Calculated properties

| crystal | space group | case | theory | remark | result | observed |
|---|---|---|---|---|---|---|
| triclinic Li1 O3 Ta1 | P-1, triclinic | - | HSE06+BSE | - | E_b^exc of the direct-exciton ground state 1.142 eV; first bright exciton energy E_X 4.838 eV; real part of the complex refractive index at 589 nm with excitonic effects 2.062 | Li1 O3 Ta1 (R3c): refractive index = 2.175 (single crystal, at 589 nm) |
| rhombohedral Ba1 C1 O3 | R32, rhombohedral | fixed SrCO3 cell | HSE06+BSE | - | E_b^exc of the direct-exciton ground state 2.304 eV; real part of the complex refractive index at 589 nm with excitonic effects 1.782 | unstrained Ba1 C1 O3 (aragonite type, Pnma): refractive index = 1.62 (average over the principal directions) |
| tetragonal Al2 Ca3 O6 | I4/mmm, tetragonal | pressure: 6 GPa | G0W0+BSE | - | E_b^exc of the direct-exciton ground state 0.913 eV; real part of the complex refractive index at 589 nm with excitonic effects 1.830 | Al2 Ca3 O6 (phase not stated) at ambient pressure: refractive index = 1.71 (at 589 nm, cubic) |
| TlCdInCl6 | P312 | - | HSE06+BSE | - | E_b^exc of the direct-exciton ground state 1.042 eV; first bright exciton energy E_X 3.507 eV; real part of the complex refractive index at 589 nm with excitonic effects 2.001 | - |
| trigonal S | P3221, trigonal | shear strain of +2.4% between the [1-100] and [11-20] directions | HSE06+BSE | - | E_b^exc of the direct-exciton ground state 0.762 eV; first bright exciton energy E_X 2.982 eV; real part of the complex refractive index at 589 nm with excitonic effects 2.611 | unstrained S (Fddd): refractive index = 2.038 (native sulphur) |
| monoclinic Ge1 O4 Si1 | Cc, monoclinic | - | HSE06+BSE | - | E_b^exc of the direct-exciton ground state 1.373 eV; real part of the complex refractive index at 589 nm with excitonic effects 1.631 | - |
| monoclinic Lu2 O7 Ti2 | C2/m, monoclinic | -1.5% uniaxial strain parallel to [001] | HSE06+BSE | doubtful | E_b^exc of the direct-exciton ground state 1.083 eV; first bright exciton energy E_X 4.642 eV; real part of the complex refractive index at 589 nm with excitonic effects 2.080 | - |
| InSbO3 | R3m | - | HSE06+BSE | - | E_b^exc of the direct-exciton ground state 0.365 eV; real part of the complex refractive index at 589 nm with excitonic effects 2.199 | - |
| cubic Mg1 S2 | Pa-3, cubic | +1% isotropic strain within the (001) plane | G0W0+BSE | - | E_b^exc of the direct-exciton ground state 0.636 eV | - |
| hexagonal Be3N2 | - | +2.4% isotropic strain within the (0001) plane | HSE06+BSE | - | E_b^exc of the direct-exciton ground state 0.322 eV; first bright exciton energy E_X 5.587 eV; real part of the complex refractive index at 589 nm with excitonic effects 2.234 | - |
| YLuPAsO8 | I-4m2 | - | HSE06+BSE | doubtful | E_b^exc of the direct-exciton ground state 0.873 eV; real part of the complex refractive index at 589 nm with excitonic effects 1.871 | - |
| CsAcTeSe | R3m | - | HSE06+BSE | - | E_b^exc of the direct-exciton ground state 0.447 eV; first bright exciton energy E_X 2.595 eV | - |
| orthorhombic Ca1 O4 S1 | Cmcm, orthorhombic | - | HSE06+BSE | - | E_b^exc of the direct-exciton ground state 1.133 eV; first bright exciton energy E_X 6.443 eV; real part of the complex refractive index at 589 nm with excitonic effects 1.655 | refractive index = 1.57 (anhydrite) |
| rhombohedral Al1 B2 Ba1 Ga1 O7 | R3, rhombohedral | -1.2% uniaxial strain parallel to [11-20] | HSE06+BSE | - | E_b^exc of the direct-exciton ground state 1.339 eV; first bright exciton energy E_X 4.809 eV; real part of the complex refractive index at 589 nm with excitonic effects 1.672 | - |
| tetragonal Ca1 Cl4 Cs2 | I4/mmm, tetragonal | - | HSE06+BSE | - | E_b^exc of the direct-exciton ground state 1.055 eV; first bright exciton energy E_X 5.419 eV; real part of the complex refractive index at 589 nm with excitonic effects 1.750 | - |
| trigonal O9 Sr3 Ti2 Zr1 | P-3m1, trigonal | -1.2% isotropic strain within the (0001) plane | G0W0+BSE | - | E_b^exc of the direct-exciton ground state 0.545 eV; first bright exciton energy E_X 3.993 eV; real part of the complex refractive index at 589 nm with excitonic effects 2.225 | - |
| monoclinic AlNbO4 | C2/m, monoclinic | - | HSE06+BSE | - | E_b^exc of the direct-exciton ground state 1.082 eV; first bright exciton energy E_X 4.440 eV; real part of the complex refractive index at 589 nm with excitonic effects 2.083 | - |
| rhombohedral Ba1 La2 O6 Sn1 | R3, rhombohedral | fixed SrLa2SnO6 cell | HSE06+BSE | doubtful | E_b^exc of the direct-exciton ground state 0.515 eV; real part of the complex refractive index at 589 nm with excitonic effects 2.085 | - |
| tetragonal At1 H2 Na3 | I4/mmm, tetragonal | -2% isotropic strain within the (001) plane | HSE06+BSE | - | E_b^exc of the direct-exciton ground state 0.633 eV; first bright exciton energy E_X 4.011 eV; real part of the complex refractive index at 589 nm with excitonic effects 2.245 | - |
| zinc-blende BeO | - | - | HSE06+BSE | - | E_b^exc of the direct-exciton ground state 0.630 eV; first bright exciton energy E_X 8.823 eV; real part of the complex refractive index at 589 nm with excitonic effects 1.822 | BeO (hexagonal, P63mc): refractive index = 1.72 (at 589 nm); BeO (wurtzite, P63mc): exciton binding energy = 175 meV, or 0.175 eV |
| monoclinic Br1 Ga1 S1 | C2/m, monoclinic | - | HSE06+BSE | - | E_b^exc of the direct-exciton ground state 0.737 eV; first bright exciton energy E_X 2.838 eV; real part of the complex refractive index at 589 nm with excitonic effects 2.185 | - |
| trigonal O6 S1 Si1 Sr1 | P312, trigonal | - | HSE06+BSE | - | E_b^exc of the direct-exciton ground state 1.670 eV; first bright exciton energy E_X 5.770 eV; real part of the complex refractive index at 589 nm with excitonic effects 1.775 | - |
| monoclinic Lu2 O7 Si2 | C2/m, monoclinic | - | HSE06+BSE | doubtful | E_b^exc of the direct-exciton ground state 1.002 eV; first bright exciton energy E_X 5.520 eV; real part of the complex refractive index at 589 nm with excitonic effects 1.844 | Lu2 O7 Si2 (C2/m): refractive index = 1.74 (Ce-doped) |
| CaF2 | Fm-3m | - | HSE06+BSE | - | E_b^exc of the direct-exciton ground state 1.412 eV; first bright exciton energy E_X 8.284 eV; real part of the complex refractive index at 589 nm with excitonic effects 1.577 | exciton binding energy = 1 eV (single crystal, from exciton peak to conduction band bottom, spectra accuracy about 0.6 eV, X-ray emission/quantum yield spectra), refractive index = 1.43 (mean index) |